First-principles data

PBEsol predicts that the As_{Sc}⁰ defect in ScAsTe in P4/nmm (24-atom cell, from the pure elements) (remark: doubtful) has an E_f of 4.2 eV.
PBEsol gives the V_{Ge}⁰ defect in GaZn2LaGe in P4/nmm (40-atom cell, from the pure elements) an E_f of 1.5 eV.
HSE06 predicts that the Ni_{Si}⁰ defect (next to 1 Ni, 3 Si and 3 Ti) in NiTiSi4 in C2/m (36-atom cell, from the pure elements) (remark: doubtful: it includes the strain energy of another functional's geometry) has an E_f of 0.3 eV.
PBEsol predicts that the Si_{i}⁰ defect in Ru5La2Si4 in Fmmm (33-atom cell, from the pure elements) has an E_f of 1.3 eV.
r2SCAN+rVV10 predicts that the Sn_{Sr}⁰ defect in SnHfSr2O6 in P21/c (40-atom cell, from the pure elements) (remark: doubtful: it includes the strain energy of another functional's geometry) has an E_f of 5.1 eV.
MACE-MPA-0 (machine-learned potential) gives the O_{i}⁰ defect in PtNb in P4/mmm (32-atom cell, Nb-rich) an E_f of -1.4 eV.
SevenNet-l3i5 (machine-learned potential) predicts that the Sc_{Pt}⁰ defect in Pd2PtSc5 in Fmmm (32-atom cell, from the pure elements) has an E_f of 3.2 eV.
LDA predicts that the V_{Ge}⁰ defect in GeSi2 in I41/amd (30-atom cell, Ge-rich) (remark: doubtful: it includes the strain energy of another functional's geometry) has an E_f of 3.7 eV.
BLYP gives the Ge_{i}⁰ defect in Fr2GeP2 in Ibam (30-atom cell, from the pure elements) (remark: doubtful: it includes the strain energy of another functional's geometry) an E_f of 2.0 eV.
r2SCAN gives the N_{i}⁰ defect in CuAg2 in P4/mmm (24-atom cell, Ag-rich) an E_f of 1.8 eV.
r2SCAN+D4+SOC predicts that the V_{As}⁰ defect (site 6 of 8) in ordered In0.375Ga0.625As in R3m (48-atom cell, from the pure elements) (remark: doubtful: it includes the strain energy of another functional's geometry) has an E_f of 3.7 eV.
r2SCAN gives a neutral H interstitial in BaIrRhB2 in I-4m2 (25-atom cell, from the pure elements) an E_f of -0.6 eV.
HSE06 gives the v_{S}⁰ defect (site 3 of 4) in VTi2ZrS8 in P-1 (36-atom cell, from the pure elements) (remark: doubtful: it includes the strain energy of another functional's geometry) an E_f of 0.6 eV.
HSE06 predicts that a neutral Gd interstitial in Gd3InO6 in Cmc21 (40-atom cell, from the pure elements) (remark: doubtful: it includes the strain energy of another functional's geometry) has an E_f of 3.6 eV.
PBEsol gives the V_{Al}⁰ defect (site 3 of 3) in Al6Ni5Pt in P4/mmm (48-atom cell, from the pure elements) an E_f of 2.8 eV.
r2SCAN gives the V_{Ge}⁰ defect (next to 1 C) in Ge2Si2C in Cm (50-atom cell, from the pure elements) an E_f of 2.4 eV.
HSE06 gives the H_{i}⁰ defect in AgAu6Mg in P-6m2 (24-atom cell, from the pure elements) (remark: doubtful: it includes the strain energy of another functional's geometry) an E_f of 0.9 eV.
PBEsol predicts that the V_{Zn}⁰ defect (site 3 of 8) in ordered ZnS0.125Se0.875 in P3m1 (48-atom cell, from the pure elements) has an E_f of 3.2 eV.
HSE06 gives the Se_{S}⁰ defect (site 6 of 7) in ordered Cd0.875Hg0.125S0.875Se0.125 in R3m (48-atom cell, from the pure elements) (remark: doubtful: it includes the strain energy of another functional's geometry) an E_f of 0.1 eV.
PET-OMat-S (machine-learned potential) gives the V_{Sn}⁰ defect in Sn2Zn in Fm-3m (24-atom cell, Sn-rich) an E_f of 0.5 eV.
PET-OMat-S (machine-learned potential) predicts that the Pt_{Nb}⁰ defect (site 2 of 5) in PtVNb14 in P4/mmm (32-atom cell, from the pure elements) has an E_f of -1.4 eV.
LDA gives a neutral Pb-on-Te antisite (next to 1 Mg, 2 Pb and 3 Sn) in MgPbSn2Te4 in P2/m (32-atom cell, from the pure elements) (remark: doubtful: it includes the strain energy of another functional's geometry) an E_f of 1.7 eV.
PBEsol predicts that the V_{Ni}⁰ defect in In2CuNiPd in P3m1 (30-atom cell, from the pure elements) has an E_f of 0.0 eV.
PBEsol gives the V_{Pd}⁰ defect (site 5 of 5) in SnPd12Sc3 in P4/mmm (32-atom cell, from the pure elements) an E_f of 1.6 eV.
HSE06 gives the Te_{S}⁰ defect in SnGe2STe2 in P3m1 (24-atom cell, from the pure elements) (remark: doubtful: it includes the strain energy of another functional's geometry) an E_f of 0.2 eV.
AM05 gives the V_{Pd}⁰ defect (site 5 of 5) in BiPd12Y3 in P4/mmm (32-atom cell, from the pure elements) (remark: doubtful: it includes the strain energy of another functional's geometry) an E_f of 1.5 eV.
HSE06 gives the H_{i}⁰ defect in ordered CdS0.5Se0.5 in R3m (48-atom cell, from the pure elements) (remark: doubtful: it includes the strain energy of another functional's geometry) an E_f of 1.9 eV.
HSE06+D3(BJ) predicts that the V_{S}⁰ defect (site 1 of 4) in PtSnS4 in P-3m1 (36-atom cell, from the pure elements) (remark: doubtful: it includes the strain energy of another functional's geometry) has an E_f of 2.1 eV.
MACE-MPA-0 (machine-learned potential) gives the V_{Nb}⁰ defect (site 1 of 2) in ordered TiTa0.25Nb0.75C2 in C2/m (48-atom cell, from the pure elements) an E_f of 5.9 eV.
HSE06 predicts that the Bi_{Sr}⁰ defect (next to 6 Te) in BiSr4Te3 in Pm-3m (32-atom cell, from the pure elements) (remark: doubtful: it includes the strain energy of another functional's geometry) has an E_f of 3.3 eV.
SCAN+rVV10 gives the Cl_{As}⁰ defect in Ca3AsClBr2 in P4/mmm (28-atom cell, from the pure elements) (remark: doubtful: it includes the strain energy of another functional's geometry) an E_f of 1.2 eV.
vdW-DF-cx gives a neutral F interstitial in MgV2ZrO6 in R3 (40-atom cell, from the pure elements) (remark: doubtful: it includes the strain energy of another functional's geometry) an E_f of -2.4 eV.